Simulation summary

NiPt (space group No. 166), (11$\bar{2}$0)-oriented surface, film thickness 6.7 Å; PBEsol; density of states within about 0.2 eV of the Fermi level 1.577 states/eV per atom; spin polarisation near the Fermi level -56.30 %; largest spin moment on one atom 0.872 μB
Pb$_{2}$O$_{3}$ (space group No. 14), (010)-oriented surface, film thickness 8.6 Å; PBE; ionization potential 5.30 eV
TaW (space group No. 10), (010)-oriented surface, film thickness 15.9 Å; rev-vdW-DF2; work function 4.95 eV
YAl$_{4}$N$_{5}$ (space group No. 12), (100)-oriented surface, film thickness 8.7 Å; PBEsol; ionization potential 4.83 eV
BaNCSCl (space group No. 11), (010)-oriented surface, film thickness 7.0 Å; HSE06@PBE; calculated band gap 4.93 eV
HgCdSeTe (space group R3m), neutral Hg-on-Se antisite, 28-atom cell; PBE; calculated gap between filled and empty levels 0.000 eV
CdBiO2Cl (space group P21/m); PBE+D3; energy of formation -1.28 eV per atom
ordered Hf$_{0.5}$Zr$_{0.5}$C (space group No. 129), (100)-oriented surface, film thickness 6.6 Å; PBE (remark: doubtful: it includes the strain energy of another functional's geometry); surface energy 3.36 J/m²
LaSbO4 (space group Cmc21); r²SCAN; energy of formation -2.57 eV per atom
Ta$_{3}$CN$_{2}$ (space group No. 38), (010)-oriented surface, film thickness 13.5 Å; WC (remark: doubtful: it includes the strain energy of another functional's geometry); surface energy 3.87 J/m²
cubic Na$_{3}$Bi; PBEsol; lattice constant a 7.590 Å; density 4.222 g/cm³; mean distance to the nearest neighbour 3.287 Å; shortest distance between two atoms 3.287 Å [experiment: Na3Bi (hexagonal, P63/mmc): density = 3.7 g/cm³ (calculated density)]
InGaScAlO$_{6}$ (space group No. 8); PBE; mean distance from Al to its 4 nearest neighbours 1.843 Å; mean distance from Sc to its 4 nearest neighbours 2.106 Å